Computed values

dissociation step *Mo(CH2CHCH2)(CO)2 → *Mo(CH2CHCH2)(CO) + *CO on the (321) facet of Mo by rev-vdW-DF2 (remark: the saddle has no imaginary mode on a rigid slab) -> transition-state Mo–C bond length for the bond being broken 3.05 Å, total net Bader charge of the adsorbed species in the TS geometry -3.12 e, ΔZPE‡ (forward) -0.03 eV
the reaction Mo(CO)4* → Mo(CO)3* + CO* on Si-terminated hexagonal MoSi2(10-11) by rev-vdW-DF2 -> transition-state Mo–C bond length for the bond being broken 2.60 Å, magnitude of the imaginary frequency at the transition state in the rigid-slab approximation 133 1/cm, total net Bader charge of the adsorbed species in the TS geometry -0.61 e, ΔZPE‡ (forward) 0.00 eV
reaction MoH2Cp2* + H* → MoH2(Cp)* + CpH* on Mo/N-terminated β-Mo2N(001) by rev-vdW-DF2 (remark: the saddle is only one stage's, and another may be higher; DFT didn't follow the whole path) -> transition-state Mo–C bond length for the bond being broken 2.46 Å, d_TS(C-H), forming bond 1.40 Å, magnitude of the imaginary frequency at the transition state in the rigid-slab approximation 932 1/cm, total net Bader charge of the adsorbed species in the TS geometry -1.06 e, ΔZPE‡ (forward) 0.05 eV